DFT results

* clean (010)-oriented NiSi surface (Pnma convention, b shorter than a and c), surface Ni atom (bonded to 4 Si, and to C of the adsorbate; 0.3 Å above the adsorbate-free surface's top heavy atom) beside reacted Ni(CO)4 (split into C3NiO3 (on Ni and Si) and CO (on Ni)), coverage 0.89 per nm²: RPBE ΔSCF on r2SCAN+rVV10 geometries (remark: its lab check passed, but had no case like this; the thin slab distorts; the surface is metastable, as it has a lower form; its calibration, in a metal, may not carry over; other products may be lower) Ni 2p3/2 XPS peak position on a Fermi-referenced binding-energy scale calibrated with one measured line 853.62 eV
* bare NiAl(110), surface Ni atom (bonded to H, 6 Al and 4 Ni, and to Si of the adsorbate; level with the adsorbate-free surface's top heavy atom; one of 2 alike) beside intact adsorbed SiH2(NMe2)2, coverage 1.08 per nm²: RPBE ΔSCF on r2SCAN+rVV10 geometries (remark: its lab check passed, but had no case like this) Ni 2p3/2 XPS peak position on a Fermi-referenced binding-energy scale calibrated with one measured line 853.34 eV, Ni 2p3/2 relative binding energy (substrate line set to zero) 0.47 eV